Simulation summary

HSE06 predicts that a neutral Ru-on-Co antisite defect (Ru<sub>Co</sub>) in MgRuCoSi (space group F-43m, no. 216) (32-atom cell, chemical potentials of the pure elements) (remark: doubtful: it includes the strain energy of another functional's geometry) has a formation energy of -0.43 eV.
r²SCAN+SOC predicts that a neutral vacant Pd site (Va<sub>Pd</sub>) in Pd<sub>4</sub>Au<sub>3</sub>Al (space group I4/mmm, no. 139) (32-atom cell, chemical potentials of the pure elements) (remark: doubtful: it includes the strain energy of another functional's geometry) has a formation energy of 1.14 eV.
r2SCAN gives a neutral Cr-on-Fe antisite defect (Cr<sub>Fe</sub>) in CrFe<sub>4</sub>Rh (space group F-43m, no. 216) (24-atom cell, chemical potentials of the pure elements) (remark: doubtful) a formation energy of -0.23 eV.
r²SCAN+rVV10 gives a neutral Pt-on-Au antisite defect (Pt<sub>Au</sub>) in Pt<sub>5</sub>Au<sub>4</sub> (space group I4/mmm, no. 139) (27-atom cell, Pt-rich growth conditions) a formation energy of 0.20 eV.
mBEEF gives a neutral Mg-on-Sr antisite defect (Mg<sub>Sr</sub>) in SrMgAgAl<sub>2</sub> (space group Imm2, no. 44) (25-atom cell, chemical potentials of the pure elements) (remark: doubtful: it includes the strain energy of another functional's geometry) a formation energy of 1.76 eV.
HSE06 predicts that a neutral Ag-on-Mg antisite in Ca4MgAg3 (space group P4/mmm) (32-atom cell, from the pure elements) (remark: doubtful: it includes the strain energy of another functional's geometry) has a formation energy of -0.72 eV.
r2SCAN predicts that a neutral vacant Ni site (Va<sub>Ni</sub>) (site 1 of 2) in MoPtNi<sub>2</sub> (space group Pnma, no. 62) (32-atom cell, chemical potentials of the pure elements) has a formation energy of 1.44 eV.
r²SCAN+D3(BJ)-ATM gives a neutral vacant Ca site (Va<sub>Ca</sub>) (next to 5 Ag, 6 Ca and 3 Rh) in Ca<sub>4</sub>RhAg<sub>3</sub> (space group R-3m, no. 166) (32-atom cell, chemical potentials of the pure elements) (remark: doubtful) a formation energy of 1.48 eV.